PBEsol on rescaled r2SCAN geometries run on MoP (P-6m2, no. 187), suspended 2.05 nm diameter [0001]-oriented nanowire, longitudinal transport at 300 K, one 73-atom Mo37P36 unit per period (remark: not checked against measurements; functionals differ widely on its moments; its moments gain little, and may vanish with more k-points) finished: ballistic conductance at -0.2 eV relative to the Fermi level = 21.7 G₀, ballistic conductance at -0.1 eV relative to the Fermi level = 17.6 G₀, ballistic conductance at +0.1 eV relative to the Fermi level = 20.3 G₀, ballistic conductance at +0.2 eV relative to the Fermi level = 18.5 G₀
r2SCAN+rVV10 run on antiparallel CaCl2 bilayer built from CdI2-type layers, AbC AcB stacked, stacking listed bottom to top, anions in uppercase finished: interlayer spacing d (between the facing atomic planes) = 2.930 angstrom, frequency of the shearing vibration between rigid layers = 22.9 cm^-1, wavenumber of the rigid-layer breathing mode = 39.5 cm^-1
LAK on r2SCAN geometries run on non-crystalline In-Zn oxide of metal composition In:Zn = 1:3, O atom (bonded to 2 In and 2 Zn; to 2 In and 1 Zn without the defect; 2.69 Å from the defect) at an O vacancy holding two H (charge +2; as one H on metal and a hydroxyl; the missing O was bonded to 3 In and 1 Zn; nearest metals Zn at 1.7 Å, In at 2.0 Å, In at 2.6 Å, In at 3.0 Å and In at 3.6 Å) (remark: such values missed their lab check; a learned potential made the glass; the sign means little, as η is near 1) finished: ¹⁷O quadrupole coupling constant (C_Q) = 2.32 MHz
r2SCAN run on extra cobalt atom in compacted amorphous SiO2, q = +1, mean over supercells (remark: the glass is a bond-switching model) finished: Co Bader charge, transition-state configuration of migration = 0.82 e, M_tot at the migration TS = 2 μB, Co nearest-neighbor distance at the top of the migration barrier = 2.06 angstrom, deformation energy of the glass at the diffusion transition state = 0.48 eV
r2SCAN run on sphalerite SeZn, vacant selenium site next to a nitrogen dopant on a selenium site, charge +1, Cs symmetry, local vibrational mode: the highest of 4, mainly a stretch of Zn-N (remark: the structure may be metastable in r2SCAN) finished: harmonic ¹⁴N → ¹⁵N isotope shift for the defect N atom = -18.6 cm^-1
r2SCAN run on beryllium-doped germanium (Fd-3m) with a substitutional dopant concentration of 6.8×10²⁰ cm⁻³ (1.56 at.%), periodic array of neutral dopants, at the undoped r2SCAN lattice, conduction band edge taken at L (remark: the same calculation in HSE06 missed its lab check) finished: relative SOC shift of the hole optical mass in the pristine crystal under equivalent rigid-band hole doping = 9 %
r2SCAN molecular dynamics run on clean Ru(0001), one impact of a neutral 35 eV Ar atom, impact along the surface normal, target point offset 0.1 Å from the highest Ru, lateral distances 0.10 Å to top Ru and 1.48 Å to subsurface Ru (2.0 Å deep), substrate temperature 0 K (remark: one trajectory, not a mean) finished: maximum depth d_max of Ar below the topmost host atom (negative above it) = -1.28 angstrom, closest-approach distance r_min of the projectile to any ruthenium atom = 1.40 angstrom, peak recoil kinetic energy of any single Ru atom in the slab = 22.12 eV
LDA run on h-BN-like Zn0.67Mg0.33O with 4.17% Ti and 4.17% compensating vacancies on the cation sublattice, constrained to be planar, fully relaxed, single Zn28Mg16Ti2O48 SQS (remark: not checked against measurements) finished: a lattice parameter = 3.401 angstrom, c-axis length = 4.309 angstrom